DFT results

Q: What does MACE-MPA-0 (machine-learned potential) give for Ni4SeTe3 (space group P4mm) (remark: doubtful: it includes the strain energy of another functional's geometry)?
A: The formation energy is -0.2 eV/atom.

Q: What does PET-OMat-S (machine-learned potential) give for AsSbSeTe2 (space group Cm) (remark: doubtful: it relaxed to a cell whose proportions differ from the given one's by over 8%)?
A: The formation energy is -0.1 eV/atom.

Q: What does DFT-PBEsol give for Ga5C3N (space group P6_3mc)?
A: The formation energy is 0.3 eV/atom.

Q: What does DFT-r2SCAN give for MgCdSn2O6 (space group R3) (remark: doubtful: it includes the strain energy of another functional's geometry)?
A: The formation energy is -2.0 eV/atom.

Task: estimate the SevenNet-0 (machine-learned potential) result for SrCuOF (space group P4/nmm).
Answer: formation energy -2.0 eV/atom

Task: estimate the PBE+D3(BJ) result for Cs2Zn3N2Se (space group P6/mmm).
Answer: formation energy -0.1 eV/atom

Task: estimate the PBE+D3(BJ) result for ordered Zr0.5Ti0.5Se2 (space group P-3m1).
Answer: formation energy -1.2 eV/atom

Task: estimate the PET-OMat-S (machine-learned potential) result for Cu2AuGa (space group Fm-3m).
Answer: formation energy -0.1 eV/atom